When HfNb2Ru3N6 (space group #149) is calculated with r2SCAN meta-GGA, the volume is 10.4 Å^3/atom. We ran PET-MAD-S 1.6 (machine-learned potential) on Rb2N3I (space group #127) and found that its volume is 26.6 Å^3/atom. When YSnSb2 (space group P4/mmm) is calculated with r2SCAN meta-GGA, the volume is 30.1 Å^3/atom. When BaSr2WO6 (space group #12) is calculated with r2SCAN meta-GGA, the volume is 15.9 Å^3/atom. We ran DFT (PBEsol) on NaKAuAs (space group Ama2) and found that its volume is 25.8 Å^3/atom. When RhPtAl2 (space group Cmmm) is calculated with DFT (PBEsol), the volume is 13.7 Å^3/atom. We ran SCAN on Rh3Pt (space group Pm-3m) and found that its volume is 13.8 Å^3/atom. We ran rVV10 on SnSSe (space group P-3m1) and found that its volume is 25.3 Å^3/atom.